According to rev-vdW-DF2, trifluoroacetylacetone (enol) adsorbed on bare TiN(100) (adsorbed without dissociation, 0.86/nm²) (remark: at best metastable, as a reacted form is lower in r2SCAN+rVV10) has a shortest adsorbate–surface O–Ti distance of 2.01 angstrom.